First-principles data

[HSE] Cu2MgSiSe2S2 (100) (No. 5), top layer half a plane of Cu, then SeS, from the bulk band edges: electron affinity χ = 3.0 eV